DFT results

Compound & Method & Al-Br bond length in the transition state (breaking bond) [angstrom] & Magnitude of the TS imaginary frequency with the slab atoms held fixed [1/cm] & net adsorbate charge at the transition state from Bader analysis [e] & ZPE correction to the forward barrier [eV] \\
\hline
the reaction AlHBr2* → AlHBr* + Br* on Al-terminated D023-ZrAl3(110) & rev-vdW-DF2 & 2.95 & 51 & -1.31 & -0.01 \\